First-principles data

fluorinated monoclinic HfO2(-111), with 18.3 F per nm², C atom (bonded to 3 H and N; one of 8 alike) of intact adsorbed Hf(NMe2)4, coverage 0.76 per nm² | PBEsol ΔSCF on r2SCAN+rVV10 geometries (remark: its lab check passed, but had no case like this; the surface is metastable, as it has a lower form; a bond of the surface opens) | core-level C 1s binding energy (from the vacuum level of the adsorbate-free surface, calibrated to one measured line) 292.18 eV
gaseous tricarbonyl(2,3-dimethylbutadiene)ruthenium (Ru(dmbd)(CO)3), C atom (bonded to 3 H and C; one of 2 alike), molecule in isolation | r2SCAN ΔSCF on r2SCAN+rVV10 geometries (remark: its lab check passed, but lacked some of these elements) | core-level C 1s binding energy (from the vacuum level, calibrated to one measured line) 290.92 eV | core-level C 1s binding-energy shift (relative to C bonded to 4 H in gaseous CH4) 0.08 eV | initial-state part of the C 1s shift (relative to C bonded to 4 H in gaseous CH4) 0.95 eV | final-state (screening) part of the C 1s shift (relative to C bonded to 4 H in gaseous CH4) -0.87 eV
(101) surface of α-cristobalite SiO$_{2}$ with a single-silanol density of 4.9 nm⁻², C atom (in C8H13HfO; bonded to H, 2 C and Hf; one of 4 alike) of the adsorbed product of the step O-H* + Hf(MeCp)2Me(OMe) → O-Hf(MeCp)Me(OMe)* + MeCpH, θ = 0.61 nm⁻² | HSE06 ΔSCF on r2SCAN+rVV10 geometries (remark: its lab check passed, but had no case like this; the product may have lower forms) | core-level C 1s binding energy (from the vacuum level of the adsorbate-free surface, calibrated to one measured line) 290.16 eV
pristine Rh(111), C atom (bonded to 2 H and O, and to Rh of the surface) of intact adsorbed HCHO, θ = 1.01 nm⁻² | RPBE ΔSCF on r2SCAN+rVV10 geometries | core-level C 1s binding energy (from the Fermi level, calibrated to one measured line) 284.39 eV
pristine Mo(110), C atom (in C3H9Si; bonded to 3 H and Si, and to Mo of the surface; one of 2 alike) of the adsorbed product of the step SiMe3(NMe2) → SiMe3* + NMe2*, θ = 0.89 nm⁻² | RPBE ΔSCF on r2SCAN+rVV10 geometries (remark: its lab check passed, but had no case like this; the product may have lower forms) | core-level C 1s binding energy (from the Fermi level, calibrated to one measured line) 284.04 eV
pristine Ru(0001), C atom (in CH3; bonded to 3 H, and to 3 Ru of the surface) of the adsorbed product of the step OMe* → O* + CH3* (earlier: OMe is adsorbed alone), θ = 0.99 nm⁻² | RPBE ΔSCF on r2SCAN+rVV10 geometries (remark: the product may have lower forms) | core-level C 1s binding energy (from the Fermi level, calibrated to one measured line) 284.19 eV
bare RuAl(110), C atom (in C2CoNO3; bonded to O and Co) of reacted Co(CO)3(NO) (split into C2CoNO3 (on Al and Ru) and CO (on Ru)), coverage 1.00 per nm² | r2SCAN ΔSCF on r2SCAN+rVV10 geometries (remark: its lab check passed, but had no case like this; other products may be lower) | core-level C 1s binding energy (from the Fermi level, calibrated to one measured line) 285.77 eV
Si$_{0.5}$Ge$_{0.5}$(100)-(2×1) with the dangling bond of every dimer atom saturated by one H, C atom (in C5H9O2; bonded to H, O and 2 C) of reacted acetylacetone (enol) (turned into C5H9O2 (with H from the slab, on Si)), θ = 0.82 nm⁻² | r2SCAN ΔSCF on r2SCAN+rVV10 geometries (remark: one random arrangement of the alloy; other products may be lower) | core-level C 1s binding energy (from the vacuum level of the adsorbate-free surface, calibrated to one measured line) 290.95 eV
zinc-blende ZnS(110), with one H2S for each top Zn, a third of them split into SH and H, C atom (in C3H9Si; bonded to 3 H and Si; one of 3 alike) of the adsorbed product of the step S-H* + SiMe3(NMe2) → S-SiMe3* + HNMe2, coverage 0.82 per nm² | HSE06 ΔSCF on r2SCAN+rVV10 geometries (remark: its lab check passed, but had no case like this; the surface is metastable, as it has a lower form; the product may have lower forms) | core-level C 1s binding energy (from the vacuum level of the adsorbate-free surface, calibrated to one measured line) 289.21 eV
clean TiN(100) slab, C atom (bonded to 2 C and O, and to Ti of the surface) of intact adsorbed acetylacetone (enol), θ = 0.86 nm⁻² | PBEsol ΔSCF on r2SCAN+rVV10 geometries (remark: its lab check passed, but had no case like this) | core-level C 1s binding energy (from the Fermi level, calibrated to one measured line) 285.37 eV
pristine Cu(111), C atom (bonded to 3 H and In; one of 3 alike) of intact adsorbed InMe3, θ = 1.14 nm⁻² | RPBE ΔSCF on r2SCAN+rVV10 geometries (remark: its lab check passed, but had no case like this; at best metastable, as a reacted form is lower) | core-level C 1s binding energy (from the Fermi level, calibrated to one measured line) 282.68 eV
gaseous N,N'-di-tert-butylacetamidine (HtBu-amd), C atom (bonded to N and 3 C; C-N 1.46 Å, C-C 1.53 to 1.54 Å), molecule in isolation | RPBE ΔSCF on r2SCAN+rVV10 geometries | core-level C 1s binding energy (from the vacuum level, calibrated to one measured line) 290.85 eV | core-level C 1s binding-energy shift (relative to C bonded to 4 H in gaseous CH4) 0.01 eV